First-principles data

When NbRu (space group Cmmm) is calculated with PBE (remark: doubtful: it includes the strain energy of another functional's geometry), the energy relative to the P4/mmm structure is 115.7 meV/atom.
We ran MACE-MPA-0 (machine-learned potential) on NiPt (space group Pm-3m) and found that its energy relative to the P4/mmm structure is 86.90 meV/atom.
We ran SevenNet-l3i5 (machine-learned potential) on CdCoO₃ (space group Pm-3m) and found that its energy relative to the P4/mmm structure is 0.00 meV/atom.
When BiSb (space group R3m) is calculated with r2SCAN, the energy relative to the P4/mmm structure is -92.89 meV/atom.